First-principles data

crystal & space group & system & theory & result \\
\hline
SrAgBi & I41md & at 4 GPa & DFT-r2SCAN & unit-cell parameter a 4.566 Å; lattice parameter c 16.73 Å; mass per unit volume 7.701 g/cc; mean NN distance 2.971 Å; shortest Bi nearest-neighbour distance 2.708 Å; longest Bi–X distance (X = first-shell neighbor) 2.726 Å \\
trigonal ordered Mg$_{0.75}$Zn$_{0.25}$O & P3m1 & +2% uniaxial deformation along [0001] & DFT-r2SCAN & unit-cell parameter a 3.223 Å; lattice parameter c 10.62 Å; mass per unit volume 3.517 g/cc; mean NN distance 1.975 Å; shortest O nearest-neighbour distance 1.965 Å; longest O–X distance (X = first-shell neighbor) 1.996 Å \\